Calculated properties

With r2SCAN, we obtain for a Zn atom (bonded to 4 O; 3.93 Å from the defect) at an O vacancy holding one H (charge +1; as H on metal; the missing O was bonded to 2 In, 1 Ga and 1 Zn; nearest metals Ga at 1.7 Å, In at 2.2 Å, In at 2.5 Å, Zn at 2.5 Å and Ga at 3.2 Å) in a-InGaZnO (In:Ga:Zn = 2:1:3) (remark: not checked against measurements; a learned potential made the glass; without the cell's charged background, about 0.2 eV higher per unit of positive charge; with the core hole its sign may differ) an initial-state Zn 1s binding-energy shift (relative to its element's mean in the defect-free film) of -0.17 eV and an initial-state Zn 1s binding-energy shift (relative to the same atom without the defect) of 0.22 eV.